We ran r2SCAN+rVV10 on SnS-type Janus monolayer Pb<sub>2</sub>STe having Pb–S atoms on the top face and Pb–Te atoms on the bottom face (uniform polarization switching, lattice not relaxed, at the highest-energy point of the path) (remark: not checked against measurements) and found that its shortest Pb-S distance (Pb with 5 neighbors) is 2.67 Å, its longest Pb-S distance (Pb with 5 neighbors) is 3.51 Å, its shortest Pb-Te distance (Pb with 5 neighbors) is 2.99 Å and its longest Pb-Te distance (Pb with 5 neighbors) is 3.22 Å.